Task: estimate the DFT-PBEsol result for Ta2NbWMo2 [Cmm2].
Answer: lattice constant a 3.200 Å, lattice constant b 4.578 Å, lattice constant c 13.42 Å, density 14.03 g/cm³, mean distance to the nearest neighbour 2.745 Å and shortest distance between two atoms 2.739 Å

Task: estimate the DFT-PBE result for LiGaAsI [R3m, no. 160].
Answer: mean electron effective mass 0.07 electron masses

Task: estimate the DFT-r2SCAN result for MoSn₃O₈ [Cmmm, no. 65].
Answer: density of states within about 0.4 eV of the Fermi level 0.115 states/eV per atom, spin polarisation near the Fermi level 82.23 % and largest spin moment on one atom 1.019 μB

Task: estimate the DFT-PBE result for the (001) facet of rock salt HfN [Fm3̄m, no. 225] (9.0 Å film).
Answer: work function 1.72 eV
In experiments on HfN (Fm-3m), the work function is 3.7 eV.